crystal  case  functional  vacuum work function [eV]
(110)-oriented antiperovskite La3AlC surface  terminated by a half-occupied layer of La, with LaAlC beneath  r2SCAN  2.1